Simulation summary

According to rev-vdW-DF2, the C2H5 + O → C2H4 + OH reaction with all species adsorbed on Ru(10-15) (remark: not checked against measurements) has a reaction energy (each species adsorbed separately) of -0.14 eV.
According to r²SCAN+rVV10//rev-vdW-DF2, the HCOOH + F → HCOO + HF reaction with all species adsorbed on Mo(110) (remark: not checked against measurements) has a reaction energy (each species adsorbed separately) of 0.64 eV.
At the ωB97M-V//r²SCAN+rVV10 level, the reaction O-H* + Ru(EtCp)2 → O-Ru(EtCp)* + EtCpH (Ru(EtCp)2 = bis(ethylcyclopentadienyl)ruthenium) at a full inhibitor layer of butyltrihydroxysilane (bound by Si(nBu)(OH)3 → SiC4H11O3* + H*; 2.8 per nm²) on methylated amorphous SiO2 with 2.8 Si-CH3/nm² and 1.4 OH/nm² (model of SiOCH) (simulation cell cross-section 1.45 nm²) (remark: not checked against measurements; one patch of a glass that a learned potential made; the slab may have a lower form) shows a reaction energy (from the separated reactants to the adsorbed products) of 1.50 eV and a reaction energy (from the separated reactants to the separated products) of 2.59 eV.
At the optB88-vdW//r²SCAN+rVV10 level, the reaction [C5HF6O2]* + HfCl4 → Cl* + [C5HF6O2]HfCl3 at a full inhibitor layer of hexafluoroacetylacetone (enol) (bound by Hhfac + NH2* → C5HO2F6* + NH3; 1.7 per nm²), less one molecule per cell, on NH2/NH-terminated amorphous Si3N4 (4.3 NH2/nm², 4.3 NH/nm²) (simulation cell cross-section 1.16 nm²) (remark: not checked against measurements; its edge-sharing tetrahedra may be unusually reactive; one patch of a glass that a learned potential made; other bonds change too; the slab has a lower form) shows a reaction energy (from the separated reactants to the adsorbed products) of -1.18 eV and a reaction energy (from the separated reactants to the separated products) of 0.12 eV.
According to rev-vdW-DF2, HCOOH* dissociation to COOH* + H* at the (211) surface of rhodium (remark: not checked against measurements) has a reaction energy (each species adsorbed separately) of -0.56 eV.
According to rev-vdW-DF2 on r²SCAN+rVV10 geometries, the reaction Si-F + HCl → Si-Cl + HF of one molecule with one Si-F bond in fluorosilicate glass (SiOF) with 7% F (modelled as Si36F8O68) (at one 1.58 Å bond picked for a low transition state, with the attacked Si bonded to F at 1.58, O at 1.60, O at 1.61 and O at 1.61 Å, and the leaving F to 1 Si) (remark: the same calculation in r2SCAN+rVV10 missed its lab check on reaction energies; the glass is a bond-switching model) has a reaction energy (from the free gas and the empty glass, with the by-product removed to the gas, negative if favourable) of 0.48 eV.